Relaxed structures from a DFT study of Sb on Ga's site in GaAlAs2 (P-4m2)

They can include metastable forms and reference structures, such as a clean host or a free molecule. Learned potentials proposed many of the starting structures, and made any amorphous part.

A periodic cell (Al12As24Ga11Sb, charge -4), relaxed in DD-RSH-CAM:
48
Lattice="-4.0142 -8.0284 -5.6691 4.0142 -8.0284 5.6691 -8.0284 4.0142 5.6691" pbc="T T T"
Sb -4.014 -8.724 -4.573
Al -2.198 -9.873 -2.99
Al -2.039 -5.984 -2.877
Al -5.956 -5.974 -2.845
As -1.956 -7.984 -1.454
As -2.014 -3.958 -1.515
As -1.942 -11.891 -1.437
As -6.036 -7.978 -1.396
As -6.01 -3.955 -1.428
Ga -8.103 -3.968 -0.105
Ga 0.005 -12.076 0.009
Ga -3.973 -11.989 -0.029
Ga -3.962 -7.963 -0.042
Ga -3.97 -3.957 -0.013
Ga -8.014 -7.968 0.064
As -0.005 -6.234 1.313
As 0.009 -14.043 1.385
As 0.052 -10.115 1.433
As -3.991 -9.953 1.402
As -3.984 -5.965 1.417
As -8.085 -5.924 1.43
As -8.019 -1.977 1.396
As -3.947 -1.942 1.382
As -0.011 -3.384 1.935
Al -1.841 -1.862 2.698
Al -5.988 -10.047 2.824
Al -1.982 -9.971 2.821
Al -6.028 -5.979 2.795
Al -1.931 -5.884 2.805
Al -5.966 -1.98 2.776
Al 2.011 -9.857 2.901
Al 1.89 -5.928 2.868
As -6.013 -7.993 4.201
As -1.988 -7.936 4.213
As -5.984 -3.99 4.225
As -5.945 0.047 4.152
As -6.153 -11.968 4.262
As 2.155 -7.872 4.276
As -2.052 -3.894 4.279
Ga -8.016 -0.268 5.441
Ga -4.003 -7.978 5.649
Ga 0.11 -7.961 5.563
Ga -8.025 -4.188 5.636
Ga -4.004 -3.976 5.752
As -4.015 -6.005 7.143
As 0.043 -5.979 7.066
As -4.067 -1.945 7.157
Al -1.948 -5.878 8.502

A periodic cell (Al12As24Ga11Sb, charge -3, net moment 1 μB), relaxed in DD-RSH-CAM:
48
Lattice="-4.0142 -8.0284 -5.6691 4.0142 -8.0284 5.6691 -8.0284 4.0142 5.6691" pbc="T T T"
Sb -4.053 -8.573 -4.614
Al -5.992 -5.951 -2.834
As -2.001 -8.011 -1.485
As -2 -3.962 -1.469
As -1.932 -11.941 -1.435
As -6.022 -7.976 -1.42
As -6.018 -3.943 -1.425
Ga -8.101 -3.966 -0.104
Ga -3.985 -12.001 -0.045
Ga -8.011 -8 0.033
Ga -3.98 -7.977 -0.029
Ga -3.985 -3.972 -0.008
As 0.049 -10.083 1.422
As -3.989 -9.977 1.393
As 0.015 -6.171 1.351
As -3.988 -5.977 1.419
As -8.049 -5.949 1.388
As -8.025 -1.988 1.402
As -3.981 -1.95 1.374
As 0.009 -13.94 1.45
As -0.012 -3.277 2.004
Al -10.144 -5.925 2.666
Al -1.901 -1.863 2.69
Al -5.985 -10.058 2.813
Al -1.982 -9.978 2.809
Al -6.024 -5.984 2.798
Al -1.948 -5.901 2.821
Al -10.043 -1.957 2.819
Al -5.982 -1.988 2.785
Al 2.017 -9.906 2.887
Al 1.956 -5.978 2.879
As -5.942 0.049 4.147
As -5.992 -8.005 4.189
As -1.987 -7.952 4.204
As -6.005 -3.993 4.224
As -6.144 -11.984 4.253
As 2.162 -7.942 4.304
As -2.072 -3.904 4.274
Ga -7.981 -0.17 5.492
Ga -7.995 -8.032 5.65
Ga -3.995 -7.993 5.65
Ga 0.086 -7.976 5.571
Ga -8.043 -4.136 5.634
Ga -4.019 -4.001 5.741
As -4.015 -6.022 7.134
As 0.038 -5.989 7.056
As -4.047 -1.963 7.135
Al -1.95 -5.888 8.483

A periodic cell (Al12As24Ga11Sb, charge -2, net moment 2 μB), relaxed in DD-RSH-CAM:
48
Lattice="-4.0142 -8.0284 -5.6691 4.0142 -8.0284 5.6691 -8.0284 4.0142 5.6691" pbc="T T T"
Sb -3.966 -7.506 -4.932
Al -6.025 -6.081 -2.881
Al -2.059 -6.051 -2.89
Al -2.042 -10.089 -2.845
As -2.029 -12.109 -1.479
As -6.014 -8.083 -1.464
As -2.018 -8.049 -1.478
As -6.099 -4.07 -1.394
As -1.94 -4.05 -1.422
Ga -4.005 -4.039 -0.062
Ga -4.003 -8.065 -0.025
Ga -8.107 -4.022 -0.02
As 0.006 -9.937 1.338
As -4.002 -10.076 1.399
As -8.061 -6.049 1.411
As -4.009 -6.043 1.391
As 0.021 -5.996 1.41
As -0.002 -2.103 1.42
As -8.067 -2.022 1.406
As -4.011 -2.037 1.383
As -0.037 -12.963 1.989
Al -6.006 -10.145 2.817
Al -1.971 -10.129 2.798
Al 1.976 -10.073 2.823
Al -1.998 -6.066 2.807
Al 2.007 -6.142 2.846
Al -6.026 -6.04 2.782
Al -1.996 -2.075 2.804
Al -6.023 -2.026 2.782
As -6.094 -12.103 4.239
As -5.987 -8.069 4.152
As -2.001 -8.095 4.189
As -2.024 -4.069 4.236
As -6.032 -4.03 4.194
As -5.999 -0.031 4.197
As 2.113 -8.118 4.251
Ga -8.019 -7.905 5.511
Ga -4.005 -8.056 5.636
Ga 0.065 -8.085 5.563
Ga -8.048 -3.927 5.639
Ga -4.034 -4.061 5.663
Ga 0.006 -4.068 5.663
Ga -7.992 -0.007 5.656
Ga -4.005 -0.037 5.658
As 0.008 -6.107 7.036
As -4.024 -6.071 7.082
As -4.019 -2.051 7.085
Al -1.98 -6.031 8.476

A periodic cell (Al12As24Ga11Sb, charge -2), relaxed in DD-RSH-CAM:
48
Lattice="-4.0142 -8.0284 -5.6691 4.0142 -8.0284 5.6691 -8.0284 4.0142 5.6691" pbc="T T T"
Sb -4.457 -7.689 -4.942
Al -5.986 -6.255 -3.007
As -1.999 -7.987 -1.483
As -6.099 -4.156 -1.463
As -1.981 -12.074 -1.43
As -6.049 -8.104 -1.402
As -1.931 -3.982 -1.352
Ga -8.116 -4.027 -0.094
Ga -4.054 -4.033 -0.071
Ga -3.997 -8.047 -0.033
As -3.966 -10.057 1.37
As 0.035 -9.94 1.365
As -8.052 -6.02 1.408
As -4 -6.026 1.384
As 0.04 -5.975 1.425
As -8.031 -2.033 1.376
As -4.015 -2.034 1.378
As 0.006 -2.147 1.542
As 0.025 -13.049 1.974
Al -5.957 -10.174 2.796
Al -1.96 -10.178 2.795
Al -1.998 -6.062 2.807
Al -6.015 -6.033 2.773
Al -2.034 -2.068 2.842
Al -6.015 -2.009 2.784
Al -9.98 -1.916 2.826
Al -10.005 -6.042 2.869
As -5.961 -8.075 4.113
As -2.024 -8.117 4.148
As -6.146 -12.086 4.232
As 1.999 -8.079 4.212
As -2.034 -4.079 4.244
As -6.02 -4.022 4.19
As -5.98 0.003 4.19
Ga -7.934 -7.931 5.546
Ga -4.003 -8.057 5.619
Ga -0.02 -8.07 5.584
Ga -8.019 -3.922 5.65
Ga -4.037 -4.068 5.674
Ga 0.006 -4.054 5.656
Ga -7.95 0.028 5.666
Ga -4.021 -0.036 5.705
As -0.013 -6.093 7.018
As -3.998 -6.079 7.079
As -3.998 -2.059 7.096
Al -6.003 -6.067 8.478
Al -1.954 -5.972 8.474
Al -5.986 -2.049 8.509
